Simulation summary

| Compound | Case | Method | Average N–host bond length in the topmost atomic layer [Å] | Average length of the N–host bonds in the third atomic layer, directly beneath a dimer row [Å] | Mean N–host bond distance at a fourth-layer site beneath a dimer row [Å] | Mean N-host bond distance (N in the 6th atomic layer) [Å] | Average N bond length to host neighbours, layer 9 [Å] | Mean bond length of N to its host neighbors in the outermost layer, with that site's Cl taken off [Å] |
|---|---|---|---|---|---|---|---|---|
| Cl-covered Ge(001)-2×1 | neutral N atom on Ge's site, 1.28 nm² cell | r2SCAN+rVV10 | 2.12 | 2.09 | 2.09 | 2.12 | 2.13 | 1.92 |